Computed values

Ta_Al in cubic AlMo3 (Pm-3n) was studied in PBEsol on r2SCAN geometries (remark: not checked against measurements), where its Ta impurity formation energy, referenced to bulk Ta and bulk Al equals 1.38 eV.

Bi_Y in monoclinic Al3N4Y (Cm) (ordered compound, μi set to the pure elements) was studied in rev-vdW-DF2 with HSE06 band edges (remark: not checked against measurements), where its ΔHf (EF = E_VBM + Eg/2) equals 5.29 eV and its equilibrium charge state for a mid-gap Fermi level equals 1 e.

interstitial O near the a-Al2O3/a-In3GaZn2O8 interface (3.6 Å into the amorphous Al2O3 from interface 1, bonded to 1 Al + 1 In + 1 O at charge +1, bonded to 3 Al at charge -2) was studied in hybrid DFT (HSE06) (remark: one site in one model; not converged with the cell's size; this method missed its lab check), where its Hubbard U of the defect level, U_eff, with q = -1 as the middle charge state equals -0.24 eV.

Within DFT (r2SCAN), Ni on Hf's site in HfSiO4 (I41/amd) (net spin 2 μB at charge -2 and 1 μB at charge -3) is found to have a configuration coordinate displacement ΔQ for the -2/-3 transition of 2.96 amu^½ Å and a maximum ionic displacement between the -2 and -3 charge states of 0.33 angstrom.

C out-diffusion at the Ni-terminated δ-Ni2Si(100) surface (b < a < c setting, 1.9 C/nm², from the most stable site 2.15–4.3 Å deep to the most stable site within 2.15 Å of the surface) was studied in RPBE + harmonic transition-state theory on rescaled rev-vdW-DF2 geometries and vibrations (remark: not checked against measurements; the saddle leads to a state with a displaced host atom), where its log₁₀ k (T = 200 °C, k in s⁻¹) equals 7.1, its log₁₀ k (T = 300 °C, k in s⁻¹) equals 8.2 and its log₁₀ k (T = 400 °C, k in s⁻¹) equals 8.9.

As on O's site in alpha-Al2O3 (R-3c) (net spin 1 μB at charge +2 and 0 μB at charge +1) was studied in DD-r2SCAN (remark: one charge is never the lowest (negative U); such values missed their lab check), where its reorganisation energy λ for q = +2, starting at the q = +1 equilibrium geometry equals 1.44 eV, its Huang–Rhys S of the final charge state +2 after a vertical transition at the geometry of charge state +1 equals 29, its energy of the effective phonon mode at charge +2, 1D configuration coordinate for the +2/+1 transition equals 42 meV, its reorganisation energy λ for q = +1, starting at the q = +2 equilibrium geometry equals 1.55 eV, its Huang–Rhys S of the final charge state +1 after a vertical transition at the geometry of charge state +2 equals 32 and its energy of the effective phonon mode at charge +1, 1D configuration coordinate for the +2/+1 transition equals 41 meV.

A P-for-C substitution next to a vanadium-for-Si substitution in 4H-CSi (P63mc) (4H polytype, charge +1, Cs but nearly C3v symmetry, atom: the defect's P, with 3 Si and 1 V as neighbours) was studied in DFT (r2SCAN), where its Einstein wavenumber ν̃_E in the stiffest direction with the remaining atoms held fixed equals 452 cm⁻¹, its Einstein wavenumber along the intermediate principal axis (all other atoms fixed) equals 448 cm⁻¹ and its Einstein wavenumber along the softest principal axis (all other atoms fixed) equals 434 cm⁻¹.

Within RPBE//rev-vdW-DF2, the formation of IrF5* and F* from IrF6* on the Al/Ir-terminated IrAl(110) slab with CH3 preadsorbed at a surface density of 6.8 nm⁻² (slab cell with a surface area of 1.02 nm²) (remark: the saddle has no imaginary mode on a rigid slab; it binds differently on the clean surface) is found to have a difference in gas-referenced transition-state energy between the covered and clean surfaces (covered − clean) of 1.08 eV.